First-principles data

| Compound | Case | Theory | Remark | ¹¹⁵In nuclear quadrupole coupling constant (C_Q) [MHz] | Electric-field-gradient (EFG) asymmetry η |
|---|---|---|---|---|---|
| amorphous InGaZnO4 cooled from the melt at 270 K/ps | In atom (neighbours O at 2.05, 2.10, 2.14, 2.16, 2.41 and 2.60 Å; nearest metal Zn at 2.91 Å; 3.26 Å from the defect) at interstitial H (charge +1; as a hydroxyl; nearest metals Zn at 2.3 Å, In at 2.5 Å, Zn at 2.8 Å, In at 2.9 Å and Zn at 3.1 Å) | LAK on r²SCAN geometries | such values missed their lab check, which had only other elements; a learned potential made the glass | -140 | 0.40 |